{"formula": "trigonal Sn4GeS4Se6", "sg": "P3m1", "case": "silicon-for-tin substitution (SiSn) (site 2 of 4), 1 in every 12 substituted", "xc": "HSE12s", "computed widest band gap in the vicinity of the Fermi level [eV]": 0.683, "computed energy separation between the highest filled and lowest empty states [eV]": 0.683}